Within r²SCAN, a complex of a N-on-B antisite defect and substitutional Be on the B site in h-BN (at the measured lattice, charge +1, atom: N with 3 N at 1.30 to 1.37 Å, part of the defect) is found to have a ground-state Bader charge of N of 0.07 e. Within LDA, a superlattice of alternating (001) layers of perovskite BaTiO3 and BaZrO3 (2 and 2 cation planes in turn, stress-free, space group Pnc2, pseudocubic axes a ≤ b, single domain at 0 K and fixed strain) (remark: the same calculation in r2SCAN+rVV10 missed its lab check; the cell is polar, so this may be a frozen ferroelectric's response) is found to have a smallest principal static dielectric constant ε_s,min of 29.3, an intermediate principal static relative permittivity of 35.8 and a maximum static dielectric eigenvalue ε_max of 55.9. Within r²SCAN, an In atom (bonded to 5 O; 3.84 Å from the defect) at an O vacancy (charge 0; the missing O was bonded to 3 Ga; nearest metals Ga at 1.4 Å, Ga at 1.7 Å, Ga at 2.4 Å, Ga at 3.5 Å and In at 3.6 Å) in amorphous In-Ga-Zn oxide (In:Ga:Zn = 1:4:1) (remark: such values missed their lab check, which had only other elements; a learned potential made the glass) is found to have a ¹¹⁵In quadrupolar coupling constant C_Q of -280 MHz and an asymmetry parameter of the nuclear quadrupole interaction of 0.46. Within PW6B95-D3(BJ)//ωB97X-D3(BJ), the protolytic ligand substitution of RhF6(g) with (CH3)3CNH2(g) that produces Rh((CH3)3CNH)F5(g) and releases HF(g) (remark: the same calculation in ωB97M-V missed its lab check on activation energies) is found to have a ΔH‡(298 K) from separated reactants on the quartet surface of -87.0 kJ mol⁻¹.